Simulation summary

WC predicts that the (11-20) surface of ScVC2 [R-3m] (9.2 Å film) has a N(E) within ~0.2 eV of E_F of 0.274 states/eV per atom.